compound, system, method, remark, effective number of nearest neighbors of Ce, average bond length l_av of Ce [Å], effective number of nearest neighbors of O, average bond length l_av of O [Å]
P21/c monoclinic phase of Hf0.5Zr0.5O2 with Si dopants on 6.25% of cation sites and Ce co-dopants on 6.25%, "relaxed lattice parameters and positions (zero stress), one Hf14Zr14Si2Ce2O64 SQS, no configurational averaging", r2SCAN+rVV10, the monoclinic phase is strongly distorted, 6.4, 2.249, 3.0, 2.080